{"compound": "ordered Ca₂Ge₀.₅Si₀.₅", "space_group": "R-3m, rhombohedral", "method": "r²SCAN", "distance to the next valence band [eV]": 0.00}
{"compound": "Ba₂CaWO₆", "space_group": "R-3, rhombohedral", "method": "r²SCAN", "distance to the next valence band [eV]": 0.00}
{"compound": "K₂MgP₂S₆", "space_group": "P2₁/c, monoclinic", "method": "r2SCAN+rVV10", "distance to the next valence band [eV]": 0.06}
{"compound": "YAuSe₂", "space_group": "Pc, monoclinic", "method": "r²SCAN", "distance to the next valence band [eV]": 0.15}
{"compound": "Li₂PdTeO₆", "space_group": "R3, rhombohedral", "method": "r²SCAN", "distance to the next valence band [eV]": 0.07}
{"compound": "Ba3In2O5F2", "space_group": "I4/mmm", "method": "r²SCAN", "distance to the next valence band [eV]": 0.00}
{"compound": "K₄CdBr₆", "space_group": "R-3c, rhombohedral", "method": "r2SCAN+rVV10", "distance to the next valence band [eV]": 0.00}
{"compound": "MgHgSnS₄", "space_group": "Imma, orthorhombic", "method": "r²SCAN", "distance to the next valence band [eV]": 0.03}